DFT-r2SCAN predicts that ruthenium monosilicide [Pm-3m] (pure shear stress on the (123) plane in the [-1-11] direction) has a length of the most stretched Ru–Ru bond at 0% shear strain of 2.913 Å, a length of the most stretched Ru–Ru bond at 1.4% shear strain of 2.926 Å, a length of the most stretched Ru–Ru bond at 3.5% shear strain of 2.948 Å, a length of the most stretched Ru–Ru bond at 7% shear strain of 2.991 Å, a length of the most stretched Ru–Ru bond at 10.5% shear strain of 3.042 Å and a length of the most stretched Ru–Ru bond at 14% shear strain of 3.099 Å. DFT-r2SCAN gives ruthenium [P6_3/mmc] (pure shear stress on the (10-11) plane in the [-12-10] direction) a length of the most stretched Ru–Ru bond at 0% shear strain of 2.704 Å, a length of the most stretched Ru–Ru bond at 1.4% shear strain of 2.719 Å, a length of the most stretched Ru–Ru bond at 3.5% shear strain of 2.743 Å, a length of the most stretched Ru–Ru bond at 7% shear strain of 2.786 Å and a length of the most stretched Ru–Ru bond at 10.5% shear strain of 2.834 Å.